Q: What does optB88-vdW give for Mo₆NiSe₈ (R3̄)?
A: The density of states within about 0.4 eV of the Fermi energy is 0.721 states/eV per atom and the largest atomic spin magnetic moment is 0.008 Bohr magnetons.

Task: estimate the PBEsol result for Ni₅Pd (R32) (magnetic ordering: ferromagnetic) (remark: doubtful: the average over energy may be far from the value at the Fermi level itself, and can even change the other way).
Answer: density of states within about 0.4 eV of the Fermi energy 1.655 states/eV per atom

Q: What does r2SCAN+rVV10 give for CrO₆Re (P4/mbm) (lattice parameters set to CrMoO₆ values)?
A: The density of states within about 0.4 eV of the Fermi energy is 0.286 states/eV per atom.

Task: estimate the GFN1-xTB (tight binding) result for MoReS₈W₂ (P3m1) (+0.8% (112̄0) biaxial strain) (remark: doubtful: it relaxed to a cell whose proportions differ from the given one's by over 8%).
Answer: density of states within about 0.4 eV of the Fermi energy 0.212 states/eV per atom, energy relative to the unstrained structure 0.731 meV/atom and direction-averaged in-plane stress σip (positive for tension) 0.846 GPa